DFT results

Within rigid-ion Morse (force field), the aluminum magnesium zinc oxide Al₄MgZnO₈ (F4̄3m) (under biaxial strain of -2% in the (111) plane) is found to have an E(ε) − E(0) of 10.30 meV atom⁻¹ and a mean biaxial stress (tension positive) of -9.028 GPa. Within SevenNet-l3i5 (machine-learned potential), the indium gallium yttrium nitride In₂GaYN₄ (Pm) (-1% strain applied along the [001] axis) is found to have an E(ε) − E(0) of 0.628 meV atom⁻¹ and a stress along the uniaxial loading direction (positive for tension) of -1.294 GPa. SnGeSe₂ (R3̄m) (under biaxial strain of +0.5% in the (0001) plane) was studied in PBEsol+SOC, where its E(ε) − E(0) equals 0.341 meV atom⁻¹ and its mean biaxial stress (tension positive) equals 0.455 GPa. Within r2SCAN, Hf4ZrN5 (I4/mmm) (-2% biaxial strain in the (001) plane) (remark: doubtful) is found to have an E(ε) − E(0) of 20.99 meV atom⁻¹. the sodium arsenide Na₃As (Fm3̄m) (-1.5% strain applied along the [110] axis) was studied in r2SCAN, where its E(ε) − E(0) equals 0.571 meV atom⁻¹ and its stress along the uniaxial loading direction (positive for tension) equals -0.539 GPa. Within rigid-ion Morse (force field), the barium strontium titanium oxide BaSrTi₂O₆ (P4/mmm) (-2.4% strain applied along the [110] axis) is found to have an E(ε) − E(0) of 5.765 meV atom⁻¹ and a stress along the uniaxial loading direction (positive for tension) of -6.303 GPa. Within PET-OMat-S+D3(BJ) (machine-learned potential), ZrTiO4 (Cm) (+1% biaxial strain in the (001) plane) (remark: doubtful) is found to have an E(ε) − E(0) of 1.747 meV atom⁻¹ and a mean biaxial stress (tension positive) of 2.058 GPa. Within GFN1-xTB (tight binding), GeSnSi₄N₈ (P1) ([100] axis strained by +2.4%, remaining dimensions unchanged) is found to have an E(ε) − E(0) of 5.758 meV atom⁻¹ and a stress along the uniaxial loading direction (positive for tension) of 6.784 GPa. Within PET-MAD-S 1.6 (machine-learned potential), the Ti-Ir-Au compound Ti₆IrAu (Pm3̄) ([001] axis strained by +3%, remaining dimensions unchanged) is found to have an E(ε) − E(0) of 9.288 meV atom⁻¹ and a stress along the uniaxial loading direction (positive for tension) of 6.043 GPa. the hafnium zirconium oxide HfZrO₄ (P4̄m2) (under biaxial strain of -1.2% in the (100) plane) was studied in PBE, where its E(ε) − E(0) equals 2.868 meV atom⁻¹ and its mean biaxial stress (tension positive) equals -3.287 GPa. the Li-Al compound Li₃Al₂ (R3̄m) (under biaxial strain of +1% in the (0001) plane) was studied in PET-MAD-S 1.6 (machine-learned potential), where its E(ε) − E(0) equals 1.282 meV atom⁻¹ and its mean biaxial stress (tension positive) equals 1.222 GPa. beta-SiC (under biaxial strain of -1% in the (111) plane) was studied in PBEsol, where its E(ε) − E(0) equals 3.960 meV atom⁻¹ and its mean biaxial stress (tension positive) equals -6.172 GPa. Within PBE, the strontium hafnium tin oxide Sr₂HfSnO₆ (I4/m) (-2% strain applied along the [110] axis) is found to have an E(ε) − E(0) of 4.354 meV atom⁻¹ and a stress along the uniaxial loading direction (positive for tension) of -4.871 GPa. CdZn₃S₂Se₂ (Cmm2) ((100) plane strained biaxially by +2.4%, remaining dimensions unchanged) was studied in Stillinger-Weber (force field), where its E(ε) − E(0) equals 13.25 meV atom⁻¹ and its mean biaxial stress (tension positive) equals 3.799 GPa. Within PET-OMat-S+D3(BJ) (machine-learned potential), WMoS₃Te (P3m1) ((0001) plane strained biaxially by +3%, remaining dimensions unchanged) is found to have an E(ε) − E(0) of 25.91 meV atom⁻¹ and a mean biaxial stress (tension positive) of 6.800 GPa. the barium zirconium titanium oxide Ba₂ZrTiO₆ (Pmm2) (+0.75% strain applied along the [001] axis) was studied in PET-MAD-S 1.6 (machine-learned potential), where its E(ε) − E(0) equals 0.440 meV atom⁻¹ and its stress along the uniaxial loading direction (positive for tension) equals 1.319 GPa.